Simulation summary

Li3In2 in R-3m, r2SCAN structure by LAK -> mean Fermi velocity 10.9 ×10⁵ m/s
D0a NbPt<sub>3</sub>, geometry optimized at the r²SCAN level, axis convention a < c < b by HSE06 -> mean Fermi velocity 5.22 ×10⁵ m/s
Rh2As in Fm-3m, r2SCAN structure by LAK -> mean Fermi velocity 8.42 ×10⁵ m/s
Ca<sub>4</sub>H<sub>12</sub>Rh<sub>3</sub> in Im-3m, structure optimized with r2SCAN by PBEsol -> mean Fermi velocity 8.18 ×10⁵ m/s
cubic Laves phase NaPt<sub>2</sub>, structure optimized with r2SCAN by LAK -> mean Fermi velocity 8.35 ×10⁵ m/s
AuIn<sub>2</sub>Na in Cmcm, geometry optimized at the r²SCAN level, axis convention a < c < b by r2SCAN + spin-orbit coupling -> mean Fermi velocity 8.41 ×10⁵ m/s
Cs<sub>7</sub>O in P-6m2, structure optimized with r2SCAN by HSE06 -> mean Fermi velocity 4.21 ×10⁵ m/s
Rh<sub>3</sub>ScSi<sub>7</sub> in R-3c, structure optimized with r2SCAN by HSE06 -> mean Fermi velocity 3.98 ×10⁵ m/s
MnP-type PW, at the r2SCAN equilibrium geometry, lattice constants ordered b < a < c by r2SCAN + spin-orbit coupling -> mean Fermi velocity 4.52 ×10⁵ m/s
Ga<sub>2</sub>LiRh in Fm-3m, structure optimized with r2SCAN by PBEsol -> mean Fermi velocity 8.91 ×10⁵ m/s
Ca<sub>2</sub>Li<sub>2</sub>O<sub>10</sub>Ta<sub>3</sub> in I4/mmm, structure optimized with r2SCAN by LAK -> mean Fermi velocity 5.74 ×10⁵ m/s
Bi<sub>2</sub>CoHf<sub>6</sub> in P-62m, structure optimized with r2SCAN by r²SCAN -> mean Fermi velocity 4.04 ×10⁵ m/s
MnP-type TeZr, r2SCAN-optimized geometry with lattice parameters b < c < a by r²SCAN -> mean Fermi velocity 3.40 ×10⁵ m/s
YCu2Sn2 in P4/nmm, r2SCAN structure by HSE06 -> mean Fermi velocity 8.86 ×10⁵ m/s
Nb<sub>5</sub>Te<sub>4</sub> in I4/m, structure optimized with r2SCAN by PBEsol -> mean Fermi velocity 3.45 ×10⁵ m/s
Be<sub>12</sub>W in I4/mmm, structure optimized with r2SCAN by r2SCAN + spin-orbit coupling -> mean Fermi velocity 7.85 ×10⁵ m/s